| Formula | Space group | Functional | Heat of formation [eV per atom] | experimental value |
|---|---|---|---|---|
| Ge1 Li2 Ni1 O4 | P4₁22 | r2SCAN | -1.89 | - |
| Na1 O6 Si1 Sr1 V1 | F-43m | r2SCAN | -2.70 | - |
| bismuth iron chromium oxide (Bi₂FeCrO₆) | Pc | r²SCAN+U | -1.68 | - |
| Au2 Mg1 O4 | I4₁/a | B3LYP | -0.87 | - |
| HgAs4 | P212121 | r2SCAN | 0.03 | - |
| Mn6 O12 W1 | R-3 | r2SCAN | -2.08 | - |
| ScZrTiB6 | P6mm | r2SCAN | -1.02 | - |
| Ba3 Ca1 Pd3 Si20 | Pm-3n | r2SCAN | -0.33 | - |
| CaB2C14 | Cmmm | r2SCAN | -0.10 | - |
| molybdenum dihydride (MoH₂) | Fm-3m | r2SCAN | 0.07 | - |
| silver orthomolybdate (Ag₂MoO₄) | Fd-3m | HSE06 | -1.18 | formation enthalpy -840.6 kJ/mol, or -1.245 eV/atom (298.15 K) |
| Ag1 Al1 Au1 Ga1 Te4 | I-4 | r2SCAN | -0.32 | - |
| Bi1 Se2 Ta1 | P-6m2 | r²SCAN+rVV10 | -0.67 | - |
| P12 S5 Sn5 | P2₁ | r²SCAN+rVV10 | -0.22 | - |
| Hf5 N6 Nb1 | C2/m | r2SCAN | -1.78 | - |
| C3 Ca2 Mg1 O9 | P31c | r2SCAN | -2.35 | - |
| Mg14 N3 Sc2 | P-3m1 | PBEsol | -0.52 | - |
| Mg3 N1 Na5 Sb1 | P4mm | r2SCAN | -0.31 | - |
| Al2 As4 Ge1 Mg1 | Pmn2₁ | r2SCAN | -0.48 | - |
| Ge1 Os1 S4 Sn2 | P1 | r2SCAN | -0.36 | - |
| Al2 N4 Ti1 Zn1 | Pmn2₁ | r2SCAN | -1.32 | - |
| Mn3 Rb1 Te4 Tl1 | Pbam | r²SCAN+rVV10 | -0.71 | - |
| Cu2 Hg1 S2 Se2 Sn1 | C2 | r2SCAN | -0.36 | - |
| cadmium diarsenide (CdAs₂) | P2₁/c | r²SCAN+rVV10 | -0.11 | CdAs2 (I4122): formation enthalpy -17.6 kJ/mol (298.15 K) |